r2SCAN+rVV10 gives polar orthorhombic (Pca21) HfO2 with Er on 6.25% of the cation sites and compensating vacancies on 1.56% of the O sites ((111) film at -2% biaxial strain, one quasi-random Hf30Er2O63 cell) (remark: not checked against measurements) a tr(ε^S)/3 (static, relative) of 20.0, a static dielectric constant normal to the film at fixed strain of 21.0, a mean electronic dielectric constant of 4.69, a low-frequency dielectric constant along [100], the long axis, at constant strain of 17.7, a static dielectric constant along b at fixed strain of 21.0 and a polar-axis (c) static dielectric constant, strain-clamped of 21.3.
DFT-LDA gives Lu,Ta-codoped polar orthorhombic HfO$_2$ (Pca2₁) with 3.12% Lu and 3.12% Ta on the cation sites (no applied stress, one SQS realization with cell contents Hf$_{30}$LuTaO$_{64}$) a tr(ε^S)/3 (static, relative) of 21.3, a low-frequency dielectric constant along [100], the long axis, at constant strain of 19.2, a static dielectric constant along b at fixed strain of 23.7 and a polar-axis (c) static dielectric constant, strain-clamped of 21.0.
DFT-LDA predicts that monoclinic (P21/c) ZrO2 with Ga on 6.25% of the cation sites and compensating vacancies on 1.56% of the O sites (clamped to the polar phase's (001) plane at -3% biaxial strain, in its own lowest orientation, one quasi-random Zr30Ga2O63 cell) (remark: not checked against measurements) has a tr(ε^S)/3 (static, relative) of 18.5, a static ε^S$_{33}$ in the film frame, long axis along the normal and twofold axis in the plane of 16.0, a mean electronic dielectric constant of 5.28, a smallest principal static relative permittivity, strain-clamped of 15.7, an intermediate principal static dielectric constant (strain-clamped) of 19.1 and a largest principal static dielectric constant at fixed strain of 20.8.
HSE06 hybrid DFT predicts that polar orthorhombic (Pca21) HfO2 with Sc on 6.25% of the cation sites, compensating vacancies on 1.56% of the O sites and uncompensated vacancies on 3.12% of the O sites (stress-free, one quasi-random Hf30Sc2O61 cell) (remark: not checked against measurements) has a tr(ε^S)/3 (static, relative) of 20.9, a mean electronic dielectric constant of 4.68, a low-frequency dielectric constant along [100], the long axis, at constant strain of 18.5, a static dielectric constant along b at fixed strain of 22.0 and a polar-axis (c) static dielectric constant, strain-clamped of 22.2.
r2SCAN+rVV10 predicts that Hf$_{0.5}$Zr$_{0.5}$O$_2$:Sr (3.12 cat%) in the monoclinic P21/c phase with compensating V_O on 1.56% of sites (epitaxially strained to the (111) plane of the polar phase at +1% biaxial strain, in its own lowest-energy orientation, single Zr$_{16}$Hf$_{15}$SrO$_{63}$ SQS) (remark: not checked against measurements) has a tr(ε^S)/3 (static, relative) of 19.9, a strain-clamped static relative permittivity normal to the film, long axis at about 55° and twofold axis at about 55° to the normal, which lies in the obtuse angle of 21.5, a mean electronic dielectric constant of 4.85, a smallest principal static relative permittivity, strain-clamped of 17.6, an intermediate principal static dielectric constant (strain-clamped) of 20.3 and a largest principal static dielectric constant at fixed strain of 21.8.
r2SCAN meta-GGA predicts that monoclinic (P21/c) HfO2 with Gd on 6.25% of the cation sites and compensating vacancies on 1.56% of the O sites (clamped to the polar phase's (001) plane at -1% biaxial strain, in its own lowest orientation, one quasi-random Hf30Gd2O63 cell) (remark: not checked against measurements) has a tr(ε^S)/3 (static, relative) of 17.0, a static ε^S$_{33}$ in the film frame, long axis along the normal and twofold axis in the plane of 14.9, a mean electronic dielectric constant of 4.51, a smallest principal static relative permittivity, strain-clamped of 14.5, an intermediate principal static dielectric constant (strain-clamped) of 18.1 and a largest principal static dielectric constant at fixed strain of 18.5.
HSE06 hybrid DFT predicts that monoclinic (P21/c) Hf0.5Zr0.5O2 with Zn on 9.38% of the cation sites and compensating vacancies on 4.69% of the O sites (stress-free, one quasi-random Zr15Hf14Zn3O61 cell) has a tr(ε^S)/3 (static, relative) of 18.1, a smallest principal static relative permittivity, strain-clamped of 15.9, an intermediate principal static dielectric constant (strain-clamped) of 19.0 and a largest principal static dielectric constant at fixed strain of 19.3.
DFT-LDA predicts that monoclinic ZrO$_2$ (P21/c) alloyed with Ge at 6.25% of the metal sites (epitaxially strained to the (001) plane of the polar phase at +1% biaxial strain, in its own lowest-energy orientation, single Zr$_{30}$Ge$_2$O$_{64}$ SQS) (remark: not checked against measurements) has a tr(ε^S)/3 (static, relative) of 19.1, a static relative permittivity perpendicular to the film, strain fixed, long and twofold axes in-plane of 22.0, a mean electronic dielectric constant of 5.24, a smallest principal static relative permittivity, strain-clamped of 16.1, an intermediate principal static dielectric constant (strain-clamped) of 19.1 and a largest principal static dielectric constant at fixed strain of 22.0.
r2SCAN+rVV10 with PBEsol's Born charges and ε∞ predicts that TiO$_2$:Y (rutile, 2 Y_Ti + 1 V_O in 8 f.u.) (most stable configuration found, pseudomorphic (110) film on RuO$_2$, Cm symmetry, parent rutile axes a ≤ b, monodomain, 0 K, fixed strain) (remark: this method missed its lab check; the rutile cell is partly reconstructed; for one orientation of the dopants; the cell is polar, so this may be a frozen ferroelectric's response; undoped rutile TiO2 comes out much too soft) has an average static dielectric constant of 34.0, a static dielectric constant ε$_s$ normal to the film plane of 13.6, a static κ along the a axis of 23.2, a b-axis static k value of 30.3 and a static dielectric tensor component ε$_{cc}$ of 48.6.
DFT-LDA gives cation–anion co-doped tetragonal Hf$_{0.5}$Zr$_{0.5}$O$_2$ (P42/nmc) with Ta on 3.12% of cation sites and N on 1.56% of anion sites (no applied stress, one SQS realization with cell contents Zr$_{16}$Hf$_{15}$TaO$_{63}$N) (remark: the same calculation in r2SCAN+rVV10 missed its lab check; functionals disagree widely) a tr(ε^S)/3 (static, relative) of 47.6, a smallest principal static relative permittivity, strain-clamped of 19.8, an intermediate principal static dielectric constant (strain-clamped) of 59.6 and a largest principal static dielectric constant at fixed strain of 63.3.
r2SCAN meta-GGA gives polar orthorhombic ZrO$_2$ (space group 29) with cation-site Sc at 6.25% and compensating O vacancies on 1.56% of the O sublattice ((111) layer biaxially strained by 0%, one Zr$_{30}$Sc$_2$O$_{63}$ quasirandom cell, no configurational averaging) (remark: not checked against measurements) a tr(ε^S)/3 (static, relative) of 25.6, a static dielectric constant normal to the film at fixed strain of 25.2, a mean electronic dielectric constant of 4.98, a low-frequency dielectric constant along [100], the long axis, at constant strain of 21.6, a static dielectric constant along b at fixed strain of 27.1 and a polar-axis (c) static dielectric constant, strain-clamped of 28.3.
DFT-LDA predicts that TiO$_2$ (anatase, 8 f.u.) with Ti partially replaced by 1 Pb and 2 Ta (minimum-energy configuration among those examined, no residual stress, sp. gr. P2, anatase parent-cell axes (a ≤ b), monodomain at constant strain and 0 K) (remark: the same calculation in r2SCAN+rVV10 missed its lab check; functionals disagree on how polar it is; one mode may be slightly unstable) has an average static dielectric constant of 34.7, a static κ along the a axis of 40.0, a b-axis static k value of 40.0 and a static dielectric tensor component ε$_{cc}$ of 24.2.
HSE06 hybrid DFT gives (In, Nb) co-doped monoclinic HfO$_2$ (P21/c) with 3.12% In and 3.12% Nb on the cation sites (no applied stress, one SQS realization with cell contents Hf$_{30}$InNbO$_{64}$) a tr(ε^S)/3 (static, relative) of 17.4, a smallest principal static relative permittivity, strain-clamped of 14.6, an intermediate principal static dielectric constant (strain-clamped) of 18.0 and a largest principal static dielectric constant at fixed strain of 19.8.
DFT (PBEsol) gives polar orthorhombic (Pca21) ZrO2 with Mg on 6.25% of the cation sites and compensating vacancies on 3.12% of the O sites (stress-free, one quasi-random Zr30Mg2O62 cell) (remark: linear only in small fields) a tr(ε^S)/3 (static, relative) of 28.2, a low-frequency dielectric constant along [100], the long axis, at constant strain of 21.7, a static dielectric constant along b at fixed strain of 27.9 and a polar-axis (c) static dielectric constant, strain-clamped of 35.0.
DFT (PBEsol) predicts that P42/nmc tetragonal HfO$_2$, Sr on 6.25% of cation sites, compensating O vacancies on 3.12% of O sites (epitaxially strained to the (111) plane of the polar phase at +2% biaxial strain, in its own lowest-energy orientation, single Hf$_{30}$Sr$_2$O$_{62}$ SQS) (remark: the same calculation in r2SCAN+rVV10 missed its lab check; the tetragonal cell is distorted, and is tetragonal only on average) has a tr(ε^S)/3 (static, relative) of 29.5, an out-of-plane static permittivity at fixed strain, fourfold axis about 55° from the film normal of 24.2, a smallest principal static relative permittivity, strain-clamped of 23.3, an intermediate principal static dielectric constant (strain-clamped) of 29.8 and a largest principal static dielectric constant at fixed strain of 35.4.
r2SCAN+rVV10 gives polar orthorhombic (Pca21) ZrO2 with S on 3.12% of the anion sites (supercell of Zr$_{32}$O$_{62}$S$_2$, σ$_{ij}$ = 0 for all components) a tr(ε^S)/3 (static, relative) of 26.1, a low-frequency dielectric constant along [100], the long axis, at constant strain of 22.8, a static dielectric constant along b at fixed strain of 27.4 and a polar-axis (c) static dielectric constant, strain-clamped of 28.1.
DFT-LDA predicts that TiO$_2$:La (rutile, 2 La_Ti + 1 V_O in 8 f.u.) (lowest-energy ordering identified, epitaxial (001) film strained biaxially by 0%, P1, parent rutile axes with a ≤ b, single-domain state at T = 0 K, strain held fixed) (remark: the same calculation in r2SCAN+rVV10 missed its lab check; the rutile cell is partly reconstructed; undoped rutile TiO2 comes out much too soft) has an average static dielectric constant of 22.9, a static dielectric constant ε$_s$ normal to the film plane of 24.8, a static κ along the a axis of 21.5, a b-axis static k value of 22.2 and a static dielectric tensor component ε$_{cc}$ of 24.9.
DFT-LDA gives P42/nmc tetragonal Hf$_{0.5}$Zr$_{0.5}$O$_2$, Ba on 6.25% of cation sites, compensating O vacancies on 3.12% of O sites (epitaxially strained to the (111) plane of the polar phase at -2% biaxial strain, in its own lowest-energy orientation, single Hf$_{15}$Zr$_{15}$Ba$_2$O$_{62}$ SQS) (remark: the same calculation in r2SCAN+rVV10 missed its lab check; the tetragonal cell is distorted, and is tetragonal only on average) a tr(ε^S)/3 (static, relative) of 25.7, an out-of-plane static permittivity at fixed strain, fourfold axis about 55° from the film normal of 27.0, a smallest principal static relative permittivity, strain-clamped of 24.1, an intermediate principal static dielectric constant (strain-clamped) of 25.1 and a largest principal static dielectric constant at fixed strain of 27.8.
r2SCAN+rVV10 with PBEsol's Born charges and ε∞ gives perovskite CaTiO3 with 1 Mg for Ca in 8 formula units (stress-free, space group Pm, pseudocubic axes a ≤ b ≤ c, single domain at 0 K and fixed strain) (remark: this method missed its lab check; the cell is polar, so this may be a frozen ferroelectric's response; r2SCAN+rVV10 overestimates undoped CaTiO3's permittivity) an average static dielectric constant of 154, a static κ along the a axis of 177, a b-axis static k value of 209 and a static dielectric tensor component ε$_{cc}$ of 75.9.
DFT-LDA predicts that La,Ta-codoped polar orthorhombic Hf$_{0.5}$Zr$_{0.5}$O$_2$ (Pca2₁) with 6.25% La and 6.25% Ta on the cation sites ((001) layer biaxially strained by -2%, one Hf$_{14}$Zr$_{14}$La$_2$Ta$_2$O$_{64}$ quasirandom cell, no configurational averaging) (remark: not checked against measurements) has a tr(ε^S)/3 (static, relative) of 23.5, a static dielectric constant normal to the film at fixed strain of 25.2, a mean electronic dielectric constant of 5.39, a low-frequency dielectric constant along [100], the long axis, at constant strain of 20.1, a static dielectric constant along b at fixed strain of 25.3 and a polar-axis (c) static dielectric constant, strain-clamped of 25.2.
HSE06 hybrid DFT predicts that ZrO$_2$:Cr (18.8 cat%) in the monoclinic P21/c phase with compensating V_O on 4.69% of sites (no applied stress, one SQS realization with cell contents Zr$_{26}$Cr$_6$O$_{61}$) has a tr(ε^S)/3 (static, relative) of 18.4, a smallest principal static relative permittivity, strain-clamped of 15.9, an intermediate principal static dielectric constant (strain-clamped) of 19.4 and a largest principal static dielectric constant at fixed strain of 20.0.
DFT (PBEsol) predicts that P42/nmc tetragonal HfO$_2$, Mg on 3.12% of cation sites, compensating O vacancies on 1.56% of O sites (epitaxially strained to the (111) plane of the polar phase at -1% biaxial strain, in its own lowest-energy orientation, single Hf$_{31}$MgO$_{63}$ SQS) (remark: the same calculation in r2SCAN+rVV10 missed its lab check; the tetragonal cell is distorted, and is tetragonal only on average) has a tr(ε^S)/3 (static, relative) of 34.8, an out-of-plane static permittivity at fixed strain, fourfold axis about 55° from the film normal of 30.8, a smallest principal static relative permittivity, strain-clamped of 21.1, an intermediate principal static dielectric constant (strain-clamped) of 35.6 and a largest principal static dielectric constant at fixed strain of 47.7.
DFT (PBEsol) gives m-Hf$_{0.5}$Zr$_{0.5}$O$_2$ (P21/c) (epitaxially strained to the (001) plane of the polar phase at -2% biaxial strain, in its own lowest-energy orientation, single Hf$_{16}$Zr$_{16}$O$_{64}$ SQS) (remark: not checked against measurements) a tr(ε^S)/3 (static, relative) of 18.5, a static ε^S$_{33}$ in the film frame, long axis along the normal and twofold axis in the plane of 15.6, a mean electronic dielectric constant of 5.17, a smallest principal static relative permittivity, strain-clamped of 15.4, an intermediate principal static dielectric constant (strain-clamped) of 19.4 and a largest principal static dielectric constant at fixed strain of 20.6.
r2SCAN meta-GGA predicts that Hf$_{0.5}$Zr$_{0.5}$O$_2$:La (6.25 cat%) in the monoclinic P21/c phase with compensating V_O on 1.56% of sites (epitaxially strained to the (001) plane of the polar phase at -3% biaxial strain, in its own lowest-energy orientation, single Hf$_{15}$Zr$_{15}$La$_2$O$_{63}$ SQS) (remark: not checked against measurements) has a tr(ε^S)/3 (static, relative) of 18.6, a static ε^S$_{33}$ in the film frame, long axis along the normal and twofold axis in the plane of 16.5, a mean electronic dielectric constant of 4.74, a smallest principal static relative permittivity, strain-clamped of 16.2, an intermediate principal static dielectric constant (strain-clamped) of 19.4 and a largest principal static dielectric constant at fixed strain of 20.2.
DFT-LDA gives anatase-type TiO$_2$ containing 1 oxygen vacancy and 2 Ti-site Gd for every 12 formula units (minimum-energy configuration among those examined, no residual stress, sp. gr. P1, anatase parent-cell axes (a ≤ b), monodomain at constant strain and 0 K) (remark: the same calculation in r2SCAN+rVV10 missed its lab check; the anatase cell is partly reconstructed) an average static dielectric constant of 26.3, a static κ along the a axis of 23.8, a b-axis static k value of 28.0 and a static dielectric tensor component ε$_{cc}$ of 27.2.
DFT (PBEsol) predicts that rutile TiO$_2$ ((111) film clamped to the lattice of WO2, space group C2/c, the ideal rutile cell's axes a ≤ b, single domain at 0 K and fixed strain) (remark: the same calculation in r2SCAN+rVV10 missed its lab check; undoped rutile TiO2 comes out much too soft) has an average static dielectric constant of 105, a static dielectric constant ε$_s$ normal to the film plane of 109, a static κ along the a axis of 81.6, a b-axis static k value of 81.6 and a static dielectric tensor component ε$_{cc}$ of 151.
DFT-LDA gives tetragonal (P42/nmc) ZrO2 with Ba on 6.25% of the cation sites and compensating vacancies on 3.12% of the O sites (clamped to the polar phase's (111) plane at -2% biaxial strain, in its own lowest orientation, one quasi-random Zr30Ba2O62 cell) (remark: the same calculation in r2SCAN+rVV10 missed its lab check; the tetragonal cell is distorted, and is tetragonal only on average) a tr(ε^S)/3 (static, relative) of 32.4, an out-of-plane static permittivity at fixed strain, fourfold axis about 55° from the film normal of 35.4, a smallest principal static relative permittivity, strain-clamped of 25.7, an intermediate principal static dielectric constant (strain-clamped) of 33.6 and a largest principal static dielectric constant at fixed strain of 37.8.
r2SCAN+rVV10 predicts that monoclinic (P21/c) Hf0.5Zr0.5O2 with Y on 6.25% of the cation sites and compensating vacancies on 1.56% of the O sites (clamped to the polar phase's (001) plane at -3% biaxial strain, in its own lowest orientation, one quasi-random Hf15Zr15Y2O63 cell) (remark: not checked against measurements) has a tr(ε^S)/3 (static, relative) of 17.1, a static ε^S$_{33}$ in the film frame, long axis along the normal and twofold axis in the plane of 15.1, a mean electronic dielectric constant of 4.69, a smallest principal static relative permittivity, strain-clamped of 14.9, an intermediate principal static dielectric constant (strain-clamped) of 17.8 and a largest principal static dielectric constant at fixed strain of 18.7.
r2SCAN meta-GGA predicts that polar orthorhombic Hf$_{0.5}$Zr$_{0.5}$O$_2$ (space group 29) with cation-site Ga at 12.5% and compensating O vacancies on 3.12% of the O sublattice ((111) layer biaxially strained by +2%, one Hf$_{14}$Zr$_{14}$Ga$_4$O$_{62}$ quasirandom cell, no configurational averaging) (remark: not checked against measurements; the polar phase is strongly distorted) has a tr(ε^S)/3 (static, relative) of 29.1, a static dielectric constant normal to the film at fixed strain of 28.5, a mean electronic dielectric constant of 4.68, a low-frequency dielectric constant along [100], the long axis, at constant strain of 20.5, a static dielectric constant along b at fixed strain of 30.3 and a polar-axis (c) static dielectric constant, strain-clamped of 36.5.
DFT (PBEsol) predicts that monoclinic (P21/c) HfO2 with Zr on 50% of the cation sites, with the dopants filling adjacent cation planes in turn, normal to the polar phase's a axis (stress-free, Hf16Zr16O64 cell) has a tr(ε^S)/3 (static, relative) of 19.4, a smallest principal static relative permittivity, strain-clamped of 15.9, an intermediate principal static dielectric constant (strain-clamped) of 20.1 and a largest principal static dielectric constant at fixed strain of 22.2.
DFT-LDA gives tetragonal P42/nmc ZrO$_2$ with Ba and Nb substituting 3.12% and 6.25% of the cations, respectively (no applied stress, one SQS realization with cell contents Zr$_{29}$Nb$_2$BaO$_{64}$) (remark: the same calculation in r2SCAN+rVV10 missed its lab check; the cell is held, and may deform if free) a tr(ε^S)/3 (static, relative) of 40.5, a smallest principal static relative permittivity, strain-clamped of 23.0, an intermediate principal static dielectric constant (strain-clamped) of 46.9 and a largest principal static dielectric constant at fixed strain of 51.5.
r2SCAN+rVV10 gives dual cation-doped m-ZrO$_2$ (P21/c) with La on 6.25% and Ti on 3.12% of cation sites and charge-compensating vacancies on 1.56% of O sites (no applied stress, one SQS realization with cell contents Zr$_{29}$La$_2$TiO$_{63}$) a tr(ε^S)/3 (static, relative) of 20.8, a smallest principal static relative permittivity, strain-clamped of 17.5, an intermediate principal static dielectric constant (strain-clamped) of 21.5 and a largest principal static dielectric constant at fixed strain of 23.3.